Q: What does HSE06 ΔSCF on r²SCAN+rVV10 geometries give for a surface Zr atom (bonded to 6 O, and to Cl of the adsorbate; 1.3 Å below the adsorbate-free surface's top heavy atom) beside intact adsorbed AlMe2Cl on pristine monoclinic ZrO2(-111) (adsorbate coverage of 0.75 per nm²) (remark: its lab check passed, but had no case like this; its calibration, in a metal, may not carry over; less sure for a transition metal in a compound)?
A: The Zr 3d5/2 BE (vs. E_vac of the adsorbate-free surface, one-point calibration to experiment) is 186.86 eV.